Simulation summary

Q: What does r2SCAN meta-GGA give for tetragonal Zn3WN4 in I-42m?
A: The rms displacement along one axis at 0 K (Zn) is 0.042 Å, the rms displacement along one axis at 0 K (W) is 0.026 Å and the rms displacement along one axis at 0 K (N) is 0.052 Å.

Task: estimate the r²SCAN+U result for tetragonal BiNiIrO6 in P4_2nm.
Answer: rms displacement along one axis at 0 K (Bi) 0.027 Å, rms displacement along one axis at 0 K (Ni) 0.038 Å, rms displacement along one axis at 0 K (Ir) 0.025 Å and rms displacement along one axis at 0 K (O) 0.055 Å

Q: What does r2SCAN meta-GGA give for LaAuOS in Cmme?
A: The rms displacement along one axis at 0 K (La) is 0.034 Å, the rms displacement along one axis at 0 K (Au) is 0.037 Å, the rms displacement along one axis at 0 K (O) is 0.058 Å and the rms displacement along one axis at 0 K (S) is 0.054 Å.

Task: estimate the r2SCAN meta-GGA result for cubic BaGd2O4 in Fd-3m.
Answer: rms displacement along one axis at 0 K (Ba) 0.037 Å, rms displacement along one axis at 0 K (Gd) 0.032 Å and rms displacement along one axis at 0 K (O) 0.059 Å

Task: estimate the r²SCAN+U result for orthorhombic Na2TiCl4 in Pbam.
Answer: rms displacement along one axis at 0 K (Na) 0.078 Å, rms displacement along one axis at 0 K (Ti) 0.051 Å and rms displacement along one axis at 0 K (Cl) 0.061 Å

Task: estimate the r2SCAN meta-GGA result for trigonal AgRuF6 in P-31c.
Answer: rms displacement along one axis at 0 K (Ag) 0.055 Å, rms displacement along one axis at 0 K (Ru) 0.045 Å and rms displacement along one axis at 0 K (F) 0.077 Å

Task: estimate the r2SCAN meta-GGA result for tetragonal Ag2GaAlO4 in I-4.
Answer: rms displacement along one axis at 0 K (Ag) 0.051 Å, rms displacement along one axis at 0 K (Ga) 0.039 Å, rms displacement along one axis at 0 K (Al) 0.045 Å and rms displacement along one axis at 0 K (O) 0.059 Å

Task: estimate the r2SCAN meta-GGA result for trigonal GaAlN2 in P3m1.
Answer: rms displacement along one axis at 0 K (Ga) 0.034 Å, rms displacement along one axis at 0 K (Al) 0.042 Å and rms displacement along one axis at 0 K (N) 0.048 Å

Task: estimate the r²SCAN+rVV10 result for monoclinic KAl2Br7 in P2_1/c.
Answer: rms displacement along one axis at 0 K (K) 0.079 Å, rms displacement along one axis at 0 K (Al) 0.058 Å and rms displacement along one axis at 0 K (Br) 0.061 Å

Task: estimate the r2SCAN meta-GGA result for tetragonal Sr4Cu2WMoO12 in P4/m.
Answer: rms displacement along one axis at 0 K (Sr) 0.042 Å, rms displacement along one axis at 0 K (Cu) 0.039 Å, rms displacement along one axis at 0 K (W) 0.027 Å, rms displacement along one axis at 0 K (Mo) 0.031 Å and rms displacement along one axis at 0 K (O) 0.060 Å

Task: estimate the r²SCAN+rVV10 result for cubic antiperovskite K3OI.
Answer: rms displacement along one axis at 0 K (K) 0.067 Å, rms displacement along one axis at 0 K (O) 0.069 Å and rms displacement along one axis at 0 K (I) 0.050 Å

Q: What does r2SCAN meta-GGA give for orthorhombic Co5Ga3 in Cmmm?
A: The rms displacement along one axis at 0 K (Co) is 0.040 Å and the rms displacement along one axis at 0 K (Ga) is 0.038 Å.

Task: estimate the r2SCAN meta-GGA result for tetragonal PrZn2Al2 in I4/mmm.
Answer: rms displacement along one axis at 0 K (Pr) 0.034 Å, rms displacement along one axis at 0 K (Zn) 0.045 Å and rms displacement along one axis at 0 K (Al) 0.054 Å

Q: What does r²SCAN+rVV10 give for CuAsO4 in C2/m?
A: The rms displacement along one axis at 0 K (Cu) is 0.039 Å, the rms displacement along one axis at 0 K (As) is 0.034 Å and the rms displacement along one axis at 0 K (O) is 0.052 Å.

Q: What does r2SCAN meta-GGA give for La2BiInO7 in Imma?
A: The rms displacement along one axis at 0 K (La) is 0.034 Å, the rms displacement along one axis at 0 K (Bi) is 0.026 Å, the rms displacement along one axis at 0 K (In) is 0.032 Å and the rms displacement along one axis at 0 K (O) is 0.058 Å.

Task: estimate the r²SCAN+U result for perovskite thulium cobaltite.
Answer: rms displacement along one axis at 0 K (Tm) 0.029 Å, rms displacement along one axis at 0 K (Co) 0.032 Å and rms displacement along one axis at 0 K (O) 0.050 Å

Task: estimate the r2SCAN meta-GGA result for monoclinic KHC3O2 in P2_1/c.
Answer: rms displacement along one axis at 0 K (K) 0.064 Å, rms displacement along one axis at 0 K (H) 0.137 Å, rms displacement along one axis at 0 K (C) 0.064 Å and rms displacement along one axis at 0 K (O) 0.073 Å

Q: What does r2SCAN meta-GGA give for orthorhombic BeGeN2 in Pna2_1?
A: The rms displacement along one axis at 0 K (Be) is 0.057 Å, the rms displacement along one axis at 0 K (Ge) is 0.032 Å and the rms displacement along one axis at 0 K (N) is 0.047 Å.

Task: estimate the r2SCAN meta-GGA result for orthorhombic Ba2Cu2O5 in Pna2_1.
Answer: rms displacement along one axis at 0 K (Ba) 0.040 Å, rms displacement along one axis at 0 K (Cu) 0.041 Å and rms displacement along one axis at 0 K (O) 0.062 Å

Task: estimate the r2SCAN meta-GGA result for Y2CoIn8 in P4/mmm.
Answer: rms displacement along one axis at 0 K (Y) 0.040 Å, rms displacement along one axis at 0 K (Co) 0.044 Å and rms displacement along one axis at 0 K (In) 0.041 Å

Q: What does r2SCAN meta-GGA give for orthorhombic Mn3AlB4 in Pmmm?
A: The rms displacement along one axis at 0 K (Mn) is 0.038 Å, the rms displacement along one axis at 0 K (Al) is 0.048 Å and the rms displacement along one axis at 0 K (B) is 0.053 Å.

Task: estimate the r2SCAN meta-GGA result for rhombohedral Mn3CrS6 in R-3.
Answer: rms displacement along one axis at 0 K (Mn) 0.046 Å, rms displacement along one axis at 0 K (Cr) 0.046 Å and rms displacement along one axis at 0 K (S) 0.054 Å

Q: What does r2SCAN meta-GGA give for triclinic Al2CrS4 in P-1?
A: The rms displacement along one axis at 0 K (Al) is 0.053 Å, the rms displacement along one axis at 0 K (Cr) is 0.056 Å and the rms displacement along one axis at 0 K (S) is 0.049 Å.

Task: estimate the r2SCAN meta-GGA result for orthorhombic Ag3SbS4 in Pmn2_1.
Answer: rms displacement along one axis at 0 K (Ag) 0.059 Å, rms displacement along one axis at 0 K (Sb) 0.040 Å and rms displacement along one axis at 0 K (S) 0.058 Å